Calculated properties

With r2SCAN+SOC, we obtain for a (110)-oriented tetragonal MgScZr2 surface (P4mm) (4.5 Å film) a work function of 3.54 eV.
Calculations on a (110)-oriented cubic MgLaAgIn surface (F-43m) (7.7 Å film) with r²SCAN yield a work function of 3.50 eV.
With HSE, we obtain for a film with its surfaces parallel to the (10-11) planes of LaZn2As2 (about 10 Å thick (on the ordered crystal's own axes)) a work function of 3.25 eV.
With r2SCAN+rVV10, we obtain for a (110)-oriented tetragonal Ti3NbRu4 surface (P4/mmm) (6.5 Å film) a work function of 4.67 eV.
With GGA-PBEsol, we obtain for a (11-20)-oriented rhombohedral ScInO surface (R-3m) (10.3 Å film) a work function of 3.11 eV.
Calculations on a (0001)-oriented rhombohedral MgAg3Ga3 surface (R-3) (10.4 Å film) with r2SCAN+D3(BJ) yield a work function of 4.43 eV.
Calculations on a (100)-oriented tetragonal LaAgCuGe2 surface (I-4m2) (6.4 Å film) with r2SCAN+D3(BJ)-ATM+SOC yield a work function of 3.93 eV.
Calculations on a (10-10)-oriented trigonal ScRu3Sn2 surface (P-3m1) (11.7 Å film) with BLYP yield a work function of 3.33 eV.
With r²SCAN, we obtain for the (100) surface of Fe2ZnAl (I-4m2) (7.2 Å film) a work function of 4.46 eV.
With r²SCAN, we obtain for a (110)-oriented tetragonal Ca2AuGa surface (P4/mmm) (5.0 Å film) a work function of 2.93 eV.
With LDA, we obtain for a two-dimensional (2D) nanosheet of monoclinic PdV2Te6 (C2/m) (2 layers) a work function of 4.92 eV.
Calculations on a sheet of NbW2S5Te with HISS+SOC (remark: doubtful) yield a work function of 5.47 eV.
Calculations on a two-dimensional (2D) nanosheet of orthorhombic WReSSe3 (Pmn2_1) (2 layers) with HSE06+D3(BJ) (remark: doubtful: the cells may differ in a second way, such as a distortion that only some of them made, so their differences needn't come from the stated change) yield a work function of 4.33 eV.
With r²SCAN, we obtain for a film with its surfaces parallel to the (0001) planes of Mn3Fe (about 12 Å thick ({0001} on the underlying hexagonal axes), with Ni for the outermost Fe) a work function of 5.00 eV.
Calculations on a (110)-oriented orthorhombic CaNiGa2 surface (Cmcm) (7.4 Å film) with r²SCAN yield a work function of 4.02 eV.
With GGA-PBEsol, we obtain for a (110)-oriented cubic Ti2MoCu surface (Fm-3m) (6.5 Å film) a work function of 4.38 eV.
With HSE, we obtain for a (100)-oriented tetragonal SrLa4Se5 surface (I4/mmm) (8.5 Å film) a work function of 2.26 eV.
With GGA-PBEsol, we obtain for a film with its surfaces parallel to the (010) planes of RuIrCo3 (about 7 Å thick (on the ordered crystal's own axes)) a work function of 5.07 eV.
Calculations on a neutral La-site vacancy in a sheet of LaTlI (24-atom cell) with r²SCAN (remark: doubtful) yield a work function of 4.18 eV.
With GGA-PBEsol, we obtain for a (001)-oriented anti-rutile Ti2N surface (4.5 Å film) a work function of 3.53 eV.
Calculations on a (010)-oriented monoclinic PtNi2Cu3 surface (Cm) (5.2 Å film) with HSE (remark: doubtful) yield a work function of 4.33 eV.
With PBEsol+SOC, we obtain for a (110)-oriented tetragonal Ti4FeZn surface (P4/mmm) (4.2 Å film) a work function of 4.06 eV.
Calculations on a (100)-oriented tetragonal CaRhGa3 surface (I4mm) (12.6 Å film) with r²SCAN (remark: doubtful: the cell's symmetry or starting geometry may have kept it from a lower structure) yield a work function of 3.72 eV.
Calculations on a (100)-oriented orthorhombic LaSc2Ga4 surface (Immm) (6.1 Å film) with GGA-PBEsol yield a work function of 3.59 eV.
Calculations on a (010)-oriented orthorhombic Hf2IrPd surface (Cmcm) (9.6 Å film) with optB88-vdW yield a work function of 4.15 eV.
Calculations on a (101)-oriented tetragonal VMo4Ge3 surface (I4/mcm) (4.3 Å film) with HSE yield a work function of 4.45 eV.
Calculations on a (111)-oriented cubic RhIn2 surface (Fm-3m) (7.2 Å film) with HSE yield a work function of 4.10 eV.
Calculations on a (001)-oriented monoclinic ScAu8Ga2 surface (C2/m) (13.0 Å film) with HISS yield a work function of 4.40 eV.
With SOGGA, we obtain for a (001)-oriented monoclinic Mg5In2Sn2 surface (C2/m) (6.2 Å film) a work function of 3.82 eV.
With HSE, we obtain for a (100)-oriented monoclinic Ca3Ir2B surface (C2/c) (13.4 Å film) a work function of 2.96 eV.
Calculations on the (100) surface of Au3Ag8 (C2/m) (13.1 Å film) with HSE yield a work function of 4.21 eV.
Calculations on a (10-10)-oriented hexagonal Y2IrGa3 surface (P6_3/mmc) (9.4 Å film) with r²SCAN yield a work function of 3.10 eV.